Computed values

At the r²SCAN+rVV10 level, Ir(100) slab, initially bare, with N surface coverage of 3.4 atoms per square nanometre (1.18 nm² slab cell) (remark: a rebuilt layer, which a real surface needn't reach; from a provisional projection) shows an avg. ICOHP (Ir–Ir back bonds, intact), before modification, surface Ir binding 1 added N of -1.62 eV and an ICOHP_avg,after of retained Ir–Ir back bonds for surface Ir coordinated by 1 added N of -1.36 eV.